Simulation summary

Y-doped wurtzite AlN with Y on 8.33% of cation sites, film orientation (0001), 0% biaxial strain, single quasi-random Al44Y4N48 supercell, lowest unconstrained path located for switching 48 formula units by LDA (remark: not checked against measurements) => energy barrier to polarisation reversal, ΔEb 76.8 meV per formula unit
In-doped wurtzite GaN with In on 8.33% of cation sites, ε = -1% (biaxial), (0001) film, Ga44In4N48 SQS supercell, collective wurtzite-to-wurtzite inversion via the layered-hexagonal geometry by LDA (remark: not checked against measurements) => energy barrier to polarisation reversal, ΔEb 622.3 meV per formula unit, E_reversed − E_initial (dopants fixed in place) 0.0 meV per formula unit, c-axis spontaneous polarization, half the polarization change on switching 138.1 μC cm⁻²
wurtzite AlN with Mg on 6.25% of the cation sites and compensating vacancies on 2.08% of the N sites, stress-free, one quasi-random Al45Mg3N47 cell, lowest unconstrained path found for polarization reversal in 48 formula units by HSE06 on r2SCAN+rVV10 geometries (remark: not checked against measurements) => energy barrier to polarisation reversal, ΔEb 77.8 meV per formula unit
wurtzite Zn0.67Mg0.33O with Zr on 4.17% of the cation sites and compensating vacancies on 4.17% of the cation sites, stress-free, one quasi-random Zn28Mg16Zr2O48 cell, lowest unconstrained path found for polarization reversal in 48 formula units by r2SCAN+rVV10 (remark: not checked against measurements) => energy barrier to polarisation reversal, ΔEb 14.9 meV per formula unit